{"compound": "hydroxylated α-cristobalite SiO2(101) (4.9 OH/nm², single silanols)", "system": "etch step (*O)2HfF2 + HCl(g) → (*O)HfClF2···*OH (HCl adding across the Hf-O back bond; once the site has reacted with 1 HF; Hf in place of the reacting Si atom; the site also has a dative bond to *OH), 1.63 nm² cell", "method": "r2SCAN+rVV10", "ZPE correction to Ea (adsorbed state → TS) [eV]": -0.06, "zero-point energy difference, transition state minus isolated reactants [eV]": 0.00, "ZPE correction to the reactant adsorption energy [eV]": 0.06, "zero-point energy correction to the reaction energy relative to the separated reactants [eV]": 0.13}
{"compound": "La–Sc co-doped polar o-phase HfO2 (Pca2_1) with La on 6.25% and Sc on 6.25% of cation sites, compensated by vacancies on 3.12% of O sites", "system": "stress-free, one quasi-random Hf28La2Sc2O62 cell", "method": "LDA", "remark": "not checked against measurements", "a [angstrom]": 5.196, "unit-cell dimension along the b axis [angstrom]": 4.993, "unit-cell parameter c [angstrom]": 5.046}
{"compound": "the reaction AlH(CH3)2I* + TiI3* → Ti(CH3)I3* + AlH(CH3)I* on Al-terminated γ-TiAl(110)", "method": "harmonic transition-state theory on r2SCAN+rVV10//rev-vdW-DF2", "remark": "the same calculation in rev-vdW-DF2 missed its lab check on barriers; an adsorbate has partly split; the energy of spin polarization is rev-vdW-DF2's; only an estimate, as no saddle converged; the slab's lower magnetic state isn't used", "log10 k_fwd (s⁻¹ per site, unit coverages) at 200 °C": 10.4, "log10 k_fwd (s⁻¹ per site, unit coverages) at 300 °C": 10.7, "log10 k_fwd (s⁻¹ per site, unit coverages) at 400 °C": 11.0}
{"compound": "W-for-Si substitution at the β-Si3N4(0001)/Si-terminated CoSi2(111) CSL interface", "system": "one solute atom per 0.49 nm², matched at 4:1 surface cells, rotated by 0°, Si3N4 strained by -1.2% and -1.2%", "method": "PBEsol", "remark": "not checked against measurements; an idealized interface, with no sites tried inside the Si3N4", "E_seg at the most stable segregation site, relative to a substitutional site in bulk CoSi2 (negative if bound) [eV]": -0.09}